Computed values

Compound  Case  Theory  Remark  Result
Si0.5Ge0.5(100) 2×1 with a single H bonded to each dimer atom  etch step (*Ge)2(*SiH)GeH + HF(g) → (*Ge)2GeHF + *SiH2 (HF breaking the Ge-Si dimer bond), 1.22 nm² cell  r2SCAN+rVV10  one random arrangement of the alloy  ZPE(TS) − ZPE(adsorbed state) -0.07 eV; zero-point contribution to the energy of the transition state above the separated reactants -0.02 eV; ZPE contribution to the adsorption energy of the unreacted adsorbed state 0.04 eV; ΔZPE of reaction (separated reactants → product) 0.02 eV
β-Si3N4(0001) with 6.0 NH2 and 6.0 NH per nm²  reaction N-H* + Zr(NMe2)4 → N-Zr(NMe2)3* + HNMe2 (first ligand exchange), 1.50 nm² cell  r2SCAN+rVV10  -  change in activation energy on including ZPE, with the adsorbed state as the initial state -0.11 eV; zero-point vibrational contribution to the energy of the activated complex, relative to the separated reactants -0.10 eV; change in the pre-reaction adsorption energy on including ZPE 0.01 eV; ZPE correction to the reaction energy, separated reactants → separated products 0.04 eV
chlorine-passivated Si(100)-2×1 surface with one chlorine atom on each dimer atom  etch step Cl2(g) → Cl (on the site's neighbour Si) + Cl (on the site's own Si), with the surface's Si-Si (the named bond) parted (the first reaction of Cl2 near the Si-Si dimer bond of (*O)(*Si)(*SiCl)SiCl; O inserted in one of its back bonds), 1.18 nm² cell  r2SCAN+rVV10  -  ΔE_ZPE, adsorbed reactant to TS -0.02 eV; zero-point energy difference, transition state minus isolated reactants 0.00 eV; ZPE(adsorbed reactant state) − ZPE(separated reactants) 0.01 eV; ΔZPE of reaction, from isolated reactants to product 0.05 eV
monoclinic HfO2(-111) with hydroxyl coverages of 2.3 OH/nm² (terminal) and 2.3 OH/nm² (bridging)  reaction O-H* + Hf(OiPr)4 → O-Hf(OiPr)3* + iPrOH (first ligand exchange), 1.31 nm² cell  r2SCAN+rVV10  -  change in activation energy on including ZPE, with the adsorbed state as the initial state -0.10 eV; zero-point vibrational contribution to the energy of the activated complex, relative to the separated reactants -0.08 eV; change in the pre-reaction adsorption energy on including ZPE 0.02 eV; ZPE correction to the reaction energy, separated reactants → separated products 0.03 eV